Computed values

formula, system, functional, remark, calculated change in the band gap on doping (between the host-like band edges) [eV]
orthorhombic Pmc2₁ MgZnO2 with Si at 1.3×10²¹ cm⁻³ on 6.25% of Zn sites, "non-SOC calculation, ordered alloy host at its undoped r2SCAN lattice constants, periodic neutral impurity array", r²SCAN, the same calculation in HSE06 missed its lab check, -0.123
cubic SrTiO3 (Pm-3m) containing 6.2×10²⁰ cm⁻³ substitutional Hf on Ti sites (3.7% site fraction), "periodically repeated neutral dopants, lattice constants fixed at the undoped r2SCAN values, no SOC", LAK on r2SCAN geometries, the same calculation in HSE06 missed its lab check; forms that distort the whole host were lower, 0.036
Si3Ge (space group P-4m2) in which Bi replaces 1.56% of the Ge atoms (1.9×10²⁰ cm⁻³), "non-SOC calculation, ordered alloy host at its undoped r2SCAN lattice constants, periodic neutral impurity array", r²SCAN, the same calculation in HSE06 missed its lab check, -0.059
InAlP2 (space group P-4m2) in which Si replaces 6.25% of the Al atoms (6.8×10²⁰ cm⁻³), "non-SOC calculation, ordered alloy host at its undoped r2SCAN lattice constants, periodic neutral impurity array", LAK on r2SCAN geometries, the same calculation in HSE06 missed its lab check, -0.021
Zn2SnO4 (P4122) with Ge at 1.5×10²¹ cm⁻³ on 12.5% of Sn sites, "periodically repeated neutral dopants, lattice constants fixed at the undoped r2SCAN values, no SOC", LAK on r2SCAN geometries, the same calculation in HSE06 missed its lab check, -0.033
"N-doped Si (Fd-3m, 2.3×10²⁰ cm⁻³, 0.463 at.% substitutional N)", "non-SOC calculation, ordered array of charge-neutral dopants, undoped r2SCAN cell parameters, dopant point group 3m", LAK on r2SCAN geometries, "not checked against measurements; another form is close in energy, and other methods may prefer it; other states lie between the host-like edges", 0.001
In2O3 (Ia-3) doped with hafnium to 4.8×10²⁰ cm⁻³ (1.56% of the indium sites), "dopants: neutral and periodic, site neighbors: 6 O, lattice: undoped r2SCAN, site symmetry: 2, SOC: off", TASK on r2SCAN geometries, "the same calculation in HSE06 missed its lab check; another form is close in energy, and other methods may prefer it", 0.021
GaSb (F-43m) with Cd on 3.12% of the Ga sites (5.5×10²⁰ cm⁻³), "periodic array of neutral dopants, at the undoped r2SCAN+rVV10 lattice, no spin-orbit coupling", TASK on r2SCAN geometries, the same calculation in HSE06 missed its lab check, -0.026
2H-phase MoTe2 (P63/mmc) with 2.08% Ge-for-Te substitution (dopant concentration 5.4×10²⁰ cm⁻³), "non-SOC calculation, bulk layered phase, ordered array of charge-neutral dopants, undoped lattice constants from r2SCAN+rVV10", TASK on r2SCAN+rVV10 geometries, not checked against measurements, 0.006